Task: estimate the PET-OMat-S (machine-learned potential) result for a neutral Hf-on-Fe antisite (site 2 of 3) in ScHf2Fe9 (R-3m) (36-atom cell, from the pure elements).
Answer: energy of formation 0.56 eV

Q: What does PET-OMat-S (machine-learned potential) give for the neutral iodine vacancy in Cs2ZrBr5I (I4mm) (36-atom cell, chemical potentials of the pure elements)?
A: The energy of formation is 1.77 eV.

Q: What does r2SCAN meta-GGA give for the neutral boron interstitial in YPd2Sb (P63/mmc) (32-atom cell, chemical potentials of the pure elements) (remark: doubtful)?
A: The energy of formation is 1.55 eV.

Q: What does MACE-MPA-0 (machine-learned potential) give for a neutral arsenic-on-indium antisite defect (site 2 of 3) in In3Al5PAs7 (Pm) (32-atom cell, chemical potentials of the pure elements)?
A: The energy of formation is 1.32 eV.

Task: estimate the DFT (PBEsol) result for the neutral sulfur vacancy in CsCu3S2 (P-3m1) (36-atom cell, chemical potentials of the pure elements).
Answer: energy of formation 3.06 eV

Task: estimate the WC result for a neutral sulfur-on-tellurium antisite defect (site 1 of 2) in ordered CdS0.25Te0.75 (P-4m2) (32-atom cell, chemical potentials of the pure elements) (remark: doubtful: it includes the strain energy of another functional's geometry).
Answer: energy of formation -0.54 eV

Q: What does AM05 give for the neutral copper vacancy (site 2 of 3) in AuCu6Sn5 (P-6m2) (36-atom cell, chemical potentials of the pure elements) (remark: doubtful: it includes the strain energy of another functional's geometry)?
A: The energy of formation is 0.43 eV.

Q: What does r2SCAN meta-GGA give for a neutral O interstitial in LaZnAl (Pnma) (24-atom cell, from the pure elements)?
A: The energy of formation is -4.41 eV.

Task: estimate the r2SCAN+D3(BJ) result for a neutral Ag vacancy in Ag2Cu3 (P42/m) (30-atom cell, Ag-rich).
Answer: energy of formation 1.13 eV

Q: What does SG4 give for a neutral In-on-Nb antisite in Nb2In (I4/mmm) (27-atom cell, Nb-rich) (remark: doubtful: it includes the strain energy of another functional's geometry)?
A: The energy of formation is 0.38 eV.

Task: estimate the r2SCAN meta-GGA result for the neutral indium vacancy (site 1 of 2) in Ag12CuIn3 (P4/mmm) (32-atom cell, chemical potentials of the pure elements) (remark: doubtful).
Answer: energy of formation 0.81 eV

Task: estimate the r2SCAN+rVV10 result for the neutral cadmium vacancy (next to 4 Te) in MgCd4Se2Te3 (Cm) (30-atom cell, chemical potentials of the pure elements) (remark: doubtful: it includes the strain energy of another functional's geometry).
Answer: energy of formation 2.93 eV

Task: estimate the PBEsol+D3 result for a neutral K-on-Na antisite in CsKNaP (P-3m1) (32-atom cell, from the pure elements) (remark: doubtful: it includes the strain energy of another functional's geometry).
Answer: energy of formation 0.20 eV

Task: estimate the SevenNet-l3i5 (machine-learned potential) result for a neutral Se vacancy in Fe2SSe (P4mm) (32-atom cell, from the pure elements) (remark: doubtful: it includes the strain energy of another functional's geometry).
Answer: energy of formation 2.56 eV

Q: What does r2SCAN meta-GGA give for the neutral nickel vacancy (6-fold site) in LaNi4Au (P-6m2) (36-atom cell, chemical potentials of the pure elements) (remark: doubtful)?
A: The energy of formation is 0.95 eV.

Q: What does r2SCAN+rVV10 give for the neutral gallium vacancy in Sc2CuGa2 (P4/mbm) (30-atom cell, chemical potentials of the pure elements)?
A: The energy of formation is 2.12 eV.

Task: estimate the r2SCAN meta-GGA result for a neutral P vacancy (3-fold site) in Ca3Cu2Zn2P4 (P-3m1) (33-atom cell, from the pure elements).
Answer: energy of formation 4.61 eV

Task: estimate the DFT (PBEsol) result for the neutral scandium vacancy in LaScZn2 (P4/mmm) (32-atom cell, chemical potentials of the pure elements).
Answer: energy of formation 2.08 eV

Task: estimate the PET-OMAD-S (machine-learned potential) result for the neutral germanium vacancy (site 1 of 5) in SnGe7Se7Te (Pmm2) (32-atom cell, chemical potentials of the pure elements) (remark: doubtful: the cells may differ in a second way, such as a distortion that only some of them made, so their differences needn't come from the stated change).
Answer: energy of formation 0.18 eV

Q: What does DFT (PBEsol) give for the neutral strontium vacancy (13-fold site) in Sr2Au3Bi (Fmmm) (36-atom cell, chemical potentials of the pure elements)?
A: The energy of formation is 3.53 eV.

Q: What does HSE06 hybrid DFT give for the neutral indium vacancy (9-fold site) in Ni3AuIn2 (P-6m2) (36-atom cell, chemical potentials of the pure elements) (remark: doubtful: it includes the strain energy of another functional's geometry)?
A: The energy of formation is 3.04 eV.

Task: estimate the DFT (PBEsol) result for the neutral platinum vacancy (site 2 of 4) in Hf2Pt9Sb (P4/mmm) (24-atom cell, chemical potentials of the pure elements).
Answer: energy of formation 2.17 eV

Q: What does DFT-LDA give for the neutral platinum vacancy in BaRhPtIn2 (P4/nmm) (30-atom cell, chemical potentials of the pure elements) (remark: doubtful: it includes the strain energy of another functional's geometry)?
A: The energy of formation is 1.60 eV.

Q: What does DFT (PBEsol) give for the neutral francium vacancy in FrKAu4P2 (I-4m2) (32-atom cell, chemical potentials of the pure elements)?
A: The energy of formation is 2.28 eV.

Q: What does r2SCAN+SOC give for the neutral carbon interstitial in Ca4HfNb3N8 (R-3m) (32-atom cell, chemical potentials of the pure elements) (remark: doubtful: it includes the strain energy of another functional's geometry)?
A: The energy of formation is 3.88 eV.

Q: What does HSE06 hybrid DFT give for a neutral indium-on-iridium antisite defect in SrIr2In9 (P6/mmm) (36-atom cell, chemical potentials of the pure elements) (remark: doubtful: it includes the strain energy of another functional's geometry)?
A: The energy of formation is 2.90 eV.

Q: What does HSE06+D3(BJ) give for the neutral selenium vacancy (site 3 of 4) in In2GaSe2S (P3m1) (36-atom cell, chemical potentials of the pure elements) (remark: doubtful: it includes the strain energy of another functional's geometry)?
A: The energy of formation is 3.49 eV.

Task: estimate the SevenNet-l3i5 (machine-learned potential) result for the neutral oxygen self-interstitial in MgInAlO4 (Cm) (28-atom cell, chemical potentials of the pure elements).
Answer: energy of formation 1.48 eV

Q: What does DFT-LDA give for the neutral arsenic vacancy (next to 2 Al and 2 In) in InGa2AlAs4 (Pmm2) (32-atom cell, chemical potentials of the pure elements) (remark: doubtful: it includes the strain energy of another functional's geometry)?
A: The energy of formation is 3.01 eV.

Q: What does DFT (PBEsol) give for a neutral Al-on-Y antisite (site 2 of 2) in Y2Sc3AlN6 (Pm) (24-atom cell, from the pure elements)?
A: The energy of formation is 1.71 eV.

Q: What does DFT (PBEsol) give for the neutral sulfur vacancy in Be2Hg2STe3 (Pmm2) (32-atom cell, chemical potentials of the pure elements)?
A: The energy of formation is 1.55 eV.

Task: estimate the DFT (PBEsol) result for a neutral Ru vacancy (14-fold site) in Hf4Ru5Zn (P4/mmm) (40-atom cell, from the pure elements).
Answer: energy of formation 2.70 eV